DFT-PBEsol gives Ga2Zn3MgP2N8 (space group P1) an E_form of -0.6 eV atom⁻¹.